Calculated properties

- (0001) surface of β-Si3N4 with 6.0 OH and 6.0 NH groups per square nanometre, reaction N-H* + HfCl4 → N-HfCl3* + HCl, 1.50 nm² cell: r²SCAN+rVV10 (remark: other bonds change too; the slab has a lower form) atoms-in-molecules (AIM) charge of the reacting N atom at the transition state -2.16 e, atoms-in-molecules (AIM) charge of the reacting H atom at the transition state 0.40 e, atoms-in-molecules (AIM) charge of the reacting Hf atom at the transition state 2.56 e, atoms-in-molecules (AIM) charge of the reacting Cl atom at the transition state -0.51 e
- amine-functionalized monoclinic HfO2(001) bearing 3.8 bridging NH2 and 3.8 bridging OH groups per square nanometer, reaction NH2* + BuSH → SBu* + NH3 (BuSH = butanethiol), 1.06 nm² cell: r²SCAN+rVV10 (remark: the slab has a lower form) atoms-in-molecules (AIM) charge of the reacting N atom at the transition state -1.28 e, atoms-in-molecules (AIM) charge of the reacting S atom at the transition state -0.46 e, atoms-in-molecules (AIM) charge of the reacting H atom at the transition state 0.32 e
- amorphous Al2O3 surface bearing 7.2 OH groups per nm², reaction [C6H6N]* + Mo(CO)6 → [C6H6N]Mo(CO)5* + CO at a full inhibitor layer of aniline (bound by aniline + OH* → C6H6N* + H2O; 4.5 per nm²), less one molecule per cell,, 1.11 nm² cell: r²SCAN+rVV10 (remark: one patch of a glass that a learned potential made; the slab has a lower form) atoms-in-molecules (AIM) charge of the reacting N atom at the transition state -1.48 e, atoms-in-molecules (AIM) charge of the reacting Mo atom at the transition state 1.46 e, atoms-in-molecules (AIM) charge of the reacting C atom at the transition state 1.11 e
- clean AlN(000-1)-2×2 with Al adatoms, reaction H2O(g) → OH* + H* (dissociative adsorption; OH goes to the Al adatom and H to the N rest atom) at an adatom and the nearest rest atom (bare Al and bare N), 1.00 nm² cell: r²SCAN+rVV10 Bader partial charge of the reacting nitrogen atom at the transition state -2.38 e, Bader partial charge of the reacting aluminum atom at the transition state 2.45 e, Bader partial charge of the reacting oxygen atom at the transition state -1.31 e, Bader partial charge of the reacting hydrogen atom at the transition state 0.60 e
- amorphous SiO2 surface bearing 4.1 OH groups per nm², reaction [C7H17NO2Si]H* + Ru(EtCp)2 → [C7H17NO2Si]Ru(EtCp)* + EtCpH (Ru(EtCp)2 = bis(ethylcyclopentadienyl)ruthenium) at a full inhibitor layer of (3-aminopropyl)triethoxysilane (bound by APTES + H* → SiC7H18NO2* + C2H6O; 1.4 per nm²), less one molecule per cell,, 1.45 nm² cell: r²SCAN+rVV10 (remark: an unconfirmed saddle; one patch of a glass that a learned potential made; the slab has a lower form) atoms-in-molecules (AIM) charge of the reacting N atom at the transition state -1.05 e, atoms-in-molecules (AIM) charge of the reacting H atom at the transition state 0.29 e, atoms-in-molecules (AIM) charge of the reacting Ru atom at the transition state 0.79 e, atoms-in-molecules (AIM) charge of the reacting C atom at the transition state -0.12 e
- clean (110) surface of tungsten, etch step NF3(g) → F (on 1 W) + NF2 (on 1 W) (NF3 breaking its N-F bond), 1.13 nm² cell: r²SCAN+rVV10 atomic charge of the reacting N atom at the transition state from Bader analysis 0.62 e, atomic charge of the reacting F atom at the transition state from Bader analysis -0.33 e
- bare Ru(0001), reaction [C6H6N]* + RuCpEt(CO)2 → [C6H6N]Ru(C5H5)Et(CO)* + CO (RuCpEt(CO)2 = dicarbonyl(cyclopentadienyl)(ethyl)ruthenium) at a full inhibitor layer of aniline (bound by aniline → C6H6N* + ½ H2; 1.9 per nm²), 1.57 nm² cell: r²SCAN+rVV10 atoms-in-molecules (AIM) charge of the reacting N atom at the transition state -1.06 e, atoms-in-molecules (AIM) charge of the reacting Ru atom at the transition state 0.88 e, atoms-in-molecules (AIM) charge of the reacting C atom at the transition state 0.63 e
- hydroxylated monoclinic ZrO2(-111) with 4.5 bridging OH nm⁻², reaction [C6H5N]H* + Ru(EtCp)2 → [C6H5N]Ru(EtCp)* + EtCpH (Ru(EtCp)2 = bis(ethylcyclopentadienyl)ruthenium) at a full inhibitor layer of aniline (bound by aniline + OH* → C6H6N* + H2O; 2.3 per nm²), less one molecule per cell,, 1.33 nm² cell: r²SCAN+rVV10 atoms-in-molecules (AIM) charge of the reacting N atom at the transition state -1.26 e, atoms-in-molecules (AIM) charge of the reacting H atom at the transition state 0.28 e, atoms-in-molecules (AIM) charge of the reacting Ru atom at the transition state 0.78 e, atoms-in-molecules (AIM) charge of the reacting C atom at the transition state -0.15 e
- otherwise H-covered GaN(0001), reaction SiH4(g) + NH2* → NH(SiH3)* + H2(g) (exchange with a surface group; the two bonds swap partners) at a surface Ga atom, H on three top atoms in four, a neighbouring Ga bears H, 1.05 nm² cell: r²SCAN+rVV10 (remark: the saddle covers only a later part of the step; the surface rearranged as it relaxed) Bader partial charge of the reacting nitrogen atom at the transition state -1.69 e, Bader partial charge of the reacting silicon atom at the transition state 2.88 e
- clean molybdenum (110) surface, reaction Mo(NMe2)4 → Mo(NMe2)3* + NMe2* (Mo(NMe2)4 = tetrakis(dimethylamido)molybdenum), 1.12 nm² cell: r²SCAN+rVV10 (remark: other bonds change too) atoms-in-molecules (AIM) charge of the reacting N atom at the transition state -1.15 e
- wurtzite CoO(0001) with 5.7 bridging OH per nm² (a model of cobalt's native oxide), reaction C6H6N* + H2 → aniline + H* at a full inhibitor layer of aniline (bound by aniline + OH* → C6H6N* + H2O; 3.6 per nm²), 1.40 nm² cell: r²SCAN+rVV10 (remark: the reference surface relaxed to a lower form; the surface rearranged as it relaxed) atoms-in-molecules (AIM) charge of the reacting N atom at the transition state -1.23 e
- clean (111) surface of platinum, etch step NF3(g) → F (on 1 Pt) + NF2 (on 1 Pt) (NF3 breaking its N-F bond), 1.07 nm² cell: r²SCAN+rVV10 (remark: its electronic state is in doubt) atomic charge of the reacting N atom at the transition state from Bader analysis 0.65 e, atomic charge of the reacting F atom at the transition state from Bader analysis -0.39 e